Simulation summary

[r2SCAN+D3(BJ)] C5H8BrIN2OSe in P-1, #2: mean atomic volume = 13 A^3/atom
[DFT-LDA] Mo3CrN4 in R-3m, #166 (remark: doubtful): N(E) within ~0.2 eV of EF = 0.766 states/eV per atom, max. atomic spin moment ms = 2.081 μ_B
[GGA-PBEsol] Eu2H3F in P-3m1, #164: formation energy from the elements = -1.4 eV atom⁻¹
[CAM-B3LYP] CaAt2 (calcium astatide) in P-3m1, #164, (0001) biaxial strain, ε∥ = +3%, ε⊥ = 0: theoretical energy band gap = 6.4 eV
[HSE] InGa6Sb7 in R3m, #160: theoretical energy band gap = 0.4 eV
[WC] Ti3CrAl2C2 in P3m1, #156 (remark: doubtful: the average over energy may be far from the value at the Fermi level itself, and can even change the other way): N(E) within ~0.2 eV of EF = 0.442 states/eV per atom
[r²SCAN] TaMo8 in I4/mmm, #139, +1.5% (100) biaxial strain: N(E) within ~0.2 eV of EF = 0.524 states/eV per atom, strain energy = 10.81 meV per atom, direction-averaged in-plane stress σip (positive for tension) = 7.460 GPa
[r2SCAN+D3(BJ)] Ge3SSe3Te2 in P3m1, #156, -1.2% (0001) biaxial strain (remark: doubtful): strain energy = 2.093 meV per atom
[r2SCAN+rVV10] FeCo3Ni in P21/m, #11: net magnetic moment μ = 1.8 Bohr magnetons per atom
[PBE0@PBE] GaAl2PAs2 in Imm2, -3% biaxial strain in the (100) plane, other dimensions held: theoretical energy band gap = 2.4 eV
[SOGGA11] Hg4SSeTe2 in C2 (remark: doubtful: it includes the strain energy of another functional's geometry): energy relative to the I-42m ordering = -5.825 meV per atom
[HSE] La2AgAuIn4 in Amm2: mean atomic volume = 25 A^3/atom